DFT results

| Crystal | Space group | Functional | Result |
|---|---|---|---|
| Li7SbO6 | R3 | r²SCAN | Fröhlich coupling constant α for electrons 2.44; e⁻ polaron binding energy 203 meV; effective mass of the electron polaron 1.1 m_e; effective longitudinal optical phonon frequency 80 meV |
| Te2O5 | P21 | r²SCAN | Fröhlich coupling constant α for electrons 2.86; e⁻ polaron binding energy 181 meV; effective mass of the electron polaron 2.3 m_e; dimensionless Fröhlich hole–phonon coupling constant 5.00; hole polaron binding energy 334 meV; effective longitudinal optical phonon frequency 62 meV |
| AgBiSnS4 | Imma | r²SCAN+rVV10 and r²SCAN | Fröhlich coupling constant α for electrons 0.798; e⁻ polaron binding energy 24 meV; effective mass of the electron polaron 0.35 m_e; dimensionless Fröhlich hole–phonon coupling constant 2.00; hole polaron binding energy 60 meV; m* (hole polaron) 2.0 m_e |
| Ag3PdSc3O8 | C2/m | r²SCAN | Fröhlich coupling constant α for electrons 1.77; e⁻ polaron binding energy 109 meV; effective mass of the electron polaron 2.0 m_e; effective longitudinal optical phonon frequency 61 meV |